| Formula | Case | Functional | Remark | Core-level O 1s binding-energy shift (relative to the mean line inside the amorphous SiO2 without the defect) [eV] |
|---|---|---|---|---|
| SiO₂/Si(110) interface | O atom (bonded to 1 Si at 1.60 Å and 1 P at 1.61 Å with an angle of 146°; bonded to the added P; 2.9 Å into the amorphous SiO2 from the interface) at a Si dangling bond (backed by three O) with P in place of the Si (charge 0; 4.3 Å into the amorphous SiO2 from the interface) in a stack | HSE06 ΔSCF | atoms' shifts narrowly missed their lab check; one small model of the interface | -0.09 |